Simulation summary

[DFT (r2SCAN)] diamond cubic Si (Fd3̄m, cubic), sulfur-vacancy pair (S_Si–V_Si), spin magnetic moments of 0 and 1 μB in charge states 0 and -1, respectively (remark: the spin is unsure; one charge would lose its carrier to a band): total mass-weighted distortion ΔQ (0/-1) = 3.47 amu^½ Å, largest atom displacement on changing charge state, 0/-1 = 0.35 Å
[transition-state theory on HSE06-D3(BJ)//r2SCAN+rVV10] NH₂/NH-terminated amorphous Si₃N₄ (4.3 NH₂/nm², 4.3 NH/nm²), reaction [C7H5O2]* + Ru(EtCp)2 → EtCp* + [C7H5O2]Ru(EtCp) (Ru(EtCp)2 = bis(ethylcyclopentadienyl)ruthenium) at a full inhibitor layer of benzoic acid (bound by PhCOOH + NH2* → C7H5O2* + NH3; 4.3 per nm²), 1.16 nm² supercell, gas pressure 10 Pa (remark: not checked against measurements; from a constrained structure, not a true saddle; its edge-sharing tetrahedra may be unusually reactive; one patch of a glass that a learned potential made; the slab has a lower form; with estimated vibrations): common logarithm of the forward reaction rate coefficient (per second, from the adsorbed state) at 250 °C = -93.0
[ωB97M-V//ωB97X-D3(BJ)] the gas-phase dissociative ionization e⁻ + HfCl4(SMe2) → HfCl4 + Me2S⁺ + 2 e⁻ (remark: not checked against measurements): thermochemical threshold Eth(0 K) = 9.35 eV
[DFT (r2SCAN)] interstitial H near the interface of amorphous SiO2 on amorphous InGaZnO4 (model 2), 1.5 Å into the amorphous SiO2 from interface 1, bonded to 1 O at charge +1, bonded to 1 O at charge -1, Fermi level at the VBM of amorphous InGaZnO4, against H2 molecules (remark: one site in one model; includes a wider rearrangement of the stack; the H stays a proton, with its electrons on the stack's own atoms; not checked against measurements): ΔHf (q = -1) = 2.71 eV
[r2SCAN+rVV10] tetragonal (P42/nmc) HfO₂ doped with 6.25 at.% Ti (cation basis), in-plane lattice fixed to the polar phase's (001) plane at 0% biaxial strain, most stable orientation of this phase, one Hf₃₀Ti₂O₆₄ special quasirandom structure (remark: the tetragonal cell is distorted, and is tetragonal only on average): mass density = 10.155 g/cc, ω_eff of the polar phonons = 241 cm-1
[HSE06 ΔSCF on r2SCAN+rVV10 geometries] GaN(101̄0) with one NH₂ adsorbed at each top-layer Ga site and one H at each top-layer N site, surface Ga atom (bonded to 4 N; 1.7 Å below the surface's top heavy atom; one of 6 alike) (remark: its lab check passed, but had no case like this; its calibration, in a metal, may not carry over): Ga 2p3/2 core ionization energy (vacuum-level reference, calibrated using one measured peak) = 1121.19 eV
[transition-state theory on r2SCAN+rVV10] a-SiO₂ slab with 4.1 surface OH per nm², reaction Mo(CO)6 → Mo(CO)5* + CO at a full inhibitor layer of benzotriazole (bound by benzotriazole + OH* → C6H4N3* + H2O; 2.1 per nm²), 1.45 nm² supercell, gas pressure 10 Pa (remark: not checked against measurements; one patch of a glass that a learned potential made; the slab has a lower form; with estimated vibrations): log10 of the net rate per site in s⁻¹ at 150 °C, ignoring competing reactions = -9.0, log10 of the net rate per site in s⁻¹ at 250 °C, ignoring competing reactions = -7.4, log10 of the net rate per site in s⁻¹ at 350 °C, ignoring competing reactions = -6.2
[HSE06 on r2SCAN geometries] low-density amorphous InGaZnO₄ (5.24 g/cm³), In atom (bonded to 5 O; 3.65 Å from the defect) at an O vacancy holding one H (charge -1; as H on metal; the missing O was bonded to 2 In and 2 Zn; nearest metals Zn at 2.1 Å, In at 2.2 Å, In at 2.3 Å, Zn at 2.3 Å and Ga at 3.4 Å) (remark: such values missed their lab check, which had only other elements; a learned potential made the glass; it may ionize in a larger cell; metals trap two of the electrons, and in HSE06 such forms are almost never as stable as charge +1; the sign means little, as η is near 1): ¹¹⁵In NMR quadrupolar coupling parameter C_Q = 198 MHz
[r2SCAN + T-matrix and Boltzmann transport] AlSb (F-43m), vacancy on Sb's site, charge +3, no free-carrier scattering, 1e20 defects/cm³ (remark: this method missed its lab check on dopants that give free carriers; the defect's scattering is probably a little low; a lower structure may have been missed; this charge state may not be the stable one): kL (T = 300 K, boundary scattering length 20 nm) = 3.13 W m⁻¹ K⁻¹, kL (T = 300 K, boundary scattering length 100 nm) = 5.11 W m⁻¹ K⁻¹, kL (T = 300 K, boundary scattering length 1000 nm) = 7.77 W m⁻¹ K⁻¹
[DD-r2SCAN] 4H-SiC, carbon-oxygen pair (Cᵢ–Oᵢ), minimum-energy configuration at every charge state (remark: not checked against measurements): minimum principal component of the elastic dipole tensor, charge state +1, Fermi level at the valence band maximum (positive for expansion) = 10.5 eV, elastic dipole P_mid (intermediate eigenvalue, positive for outward expansion of the crystal), charge +1, EF = VBM = 16.5 eV, maximum eigenvalue of the elastic dipole tensor Pij for q = +1 and EF = E_VBM (positive = expansive) = 53.9 eV
[r2SCAN+rVV10//rev-vdW-DF2] the reaction Ti(NH3)CpCl2* → TiCpCl2* + NH3* on N/Ti-terminated TiN(100) (remark: this method puts whole depositions too far uphill): reaction energy with each species adsorbed separately = -0.94 eV
[r2SCAN+rVV10] capacitor stack at 0 V (film: wurtzite Al₀.₆₇Sc₀.₃₃N (0001), both electrodes: N-terminated WN (0001)), 8 cation planes thick, ordered alloy with zigzag chains of the rarer cation, NiAs-type WN strained to fit the film, abrupt single-domain model, planes counted from the interface that the polarization points away from (remark: not checked against measurements; an electrode reconstructed): out-of-plane polar displacement of cations relative to anions in cation layer 1 = 0.46 Å, out-of-plane polar displacement of cations relative to anions in cation layer 2 = 0.53 Å, out-of-plane polar displacement of cations relative to anions in cation layer 3 = 0.52 Å, out-of-plane polar displacement of cations relative to anions in cation layer 4 = 0.52 Å, out-of-plane polar displacement of cations relative to anions in cation layer 5 = 0.52 Å, out-of-plane polar displacement of cations relative to anions in cation layer 6 = 0.51 Å
[LDA on r2SCAN+rVV10 geometries] Pca2_1 HfO₂ (100) slab in vacuum (6 cation layers), c as the polar axis, 2 surface oxygen exchanged one-for-one for NH on each side per 25 Å² cell (remark: not checked against measurements): γ_surf (mean of both faces, relative to the crystal and free NH3 and H2O at 0 K) = 3.1 J/m2, formation energy relative to bulk monoclinic P21/c and gas-phase NH₃ and H₂O at 0 K = 859.0 meV per cation, polymorph energy of the bulk from which the slab was cut, measured from the monoclinic (P21/c) bulk = 48.6 meV per cation, energy of reaction of the bare film with NH₃ to release H₂O, per O replaced by NH (exothermic if negative) = 0.924 eV
[PBE0-D3(BJ)/SMD//B3LYP-D4 with no outer waters] aqueous conversion of [In(NH3)2(OH)(H2O)3]²⁺ (distorted octahedral, singlet) to [In(NH3)2(OH)(H2O)4]²⁺ (pentagonal bipyramidal, singlet), liquid water as the balancing species (remark: not checked against measurements): standard-state Gibbs free energy change (25 °C) = 25.4 kJ mol⁻¹
[r2SCAN-D4//ωB97X-D3(BJ)] gaseous Mo(NtBu)F⁻, triplet, anion of: (tert-butylimido)fluoromolybdenum (remark: the singlet is spin-contaminated, so the true gap is probably about twice this): S–T gap E_singlet − E_triplet (without ZPVE) = 0.05 eV
[r2SCAN+rVV10] a shorted capacitor of polar (Pca21) ZrO2 (001) between W(110) electrodes, 4 cation planes thick, bcc W strained to fit the film, abrupt single-domain model, polarization counted from cubic fluorite, at the interface that the polarization points away from (remark: not checked against measurements): interplanar distance from the film's interfacial cation layer to the nearest electrode plane = 2.80 Å, Δz_buckling (first electrode layer) = 0.24 Å, Q_Bader/A of the electrode's nearer half = 3.15 e/nm², mean O Bader charge (outermost O sites of the film) = -1.25 e, maximum O–cation rumpling at the film's termination (positive for O outward) = 1.40 Å
[HSE06 on r2SCAN geometries] amorphous indium gallium zinc oxide with an atomic ratio of In:Ga:Zn = 2:1:1, In atom (bonded to 5 O; 2.99 Å from the defect) at interstitial H (charge -1; as a hydroxyl; nearest metals Zn at 2.4 Å, Zn at 2.5 Å, In at 2.6 Å, In at 2.8 Å and In at 3.0 Å) (remark: such values missed their lab check, which had only other elements; a learned potential made the glass; metals trap two of the electrons, and in HSE06 such forms are almost never as stable as charge +1): ¹¹⁵In NMR quadrupolar coupling parameter C_Q = -124 MHz
[DFT (r2SCAN)] tetragonal CuAl₂ (I4/mcm, tetragonal), Li solute, Δμi ≤ 0 and vacancy E_f ≥ 0 as the only bounds on the rich limits, no limits from other compounds (remark: this method missed its lab check; this route is in doubt): Cu-rich equilibrium activation enthalpy of diffusion via V_Al, with its most stable site as the zero of energy = 1.60 eV, equilibrium Ea for Al-vacancy-assisted diffusion from the ground-state site, Al-rich = 1.84 eV
[DFT (r2SCAN)] Ti-doped β-Ga₂O₃ (C2/m, 4.17% of Ga sites substituted, 1.6×10²¹ cm⁻³), periodically repeated neutral dopants, site with 6 O neighbors and point symmetry m, r2SCAN lattice constants of the pristine host, no SOC (remark: not checked against measurements; dopant states pin the Fermi level, so the carrier count is an estimate): total moment μ_tot per dopant = 0.89 μB, site-projected magnetic moment of Ti = 0.79 μB, local magnetic moment on the neighbors of Ti = -0.03 μB
[binary-encounter-Bethe (BEB) theory on Hartree-Fock orbitals with an ωB97M-V threshold] gaseous AsCl3, name: arsenic trichloride (remark: not checked against measurements): total electron ionization cross section at 12 eV = 0.166 Å², total electron ionization cross section at 15 eV = 1.36 Å², total electron ionization cross section at 20 eV = 4.47 Å², total electron ionization cross section at 30 eV = 8.56 Å², total electron ionization cross section at 50 eV = 11.8 Å², total electron ionization cross section at 70 eV = 12.3 Å²
[HSE06 on r2SCAN geometries] amorphous indium gallium zinc oxide with an atomic ratio of In:Ga:Zn = 1:1:2, H atom (neighbours In at 1.78 Å (which has 5 O), In at 1.94 Å (5 O); nearest O at 2.41 and 2.43 Å) at interstitial H (charge -1; as H on metal; nearest metals In at 1.8 Å, In at 2.0 Å, In at 2.9 Å, Zn at 3.0 Å and Zn at 3.0 Å) (remark: such values missed their lab check, which had only other elements; a learned potential made the glass; usually not the lowest form at this charge; includes a lasting rearrangement of the glass): ²H quadrupolar coupling constant (C_Q) = 0.084 MHz, quadrupolar asymmetry = 0.01
[DFT (r2SCAN)] Mo (Im-3m), V migration by the vacancy mechanism, path: the lowest for long-range travel, on Mo's site, paired with a vacancy of Mo: Em = 1.51 eV
[HSE06 (relaxed in HSE06) + transition-state theory with r2SCAN prefactors] interstitial H in amorphous Ga-Zn oxide (Ga:Zn = 1:1), 162-atom sample no. 8 (remark: a learned potential made the glass; the activation energy is too high, to judge by measurements): activation energy Ea for diffusion of the defect with charge +1 between 100 and 400 °C = 1.06 eV, lg(D0 / cm² s⁻¹), charge state +1, Arrhenius fit over 100–400 °C = -1.8
[ωB97X-D3(BJ)] gaseous AlF(NH2)⁻, singlet, anion of: amidofluoroaluminium: Hirshfeld atomic charge of Al = -0.22 e, Hirshfeld atomic charge of F = -0.41 e, Hirshfeld fragment charge of the amide (NH2) ligand = -0.37 e